Computed values

crystal, symmetry, case, method, median speed (heat carriers along the worst direction) [km/s], median lifetime (heat carriers along the worst direction) [ps]
BiBaBO4, "P21/m, monoclinic", 600 K, DFT (r2SCAN), 1.0, 3.0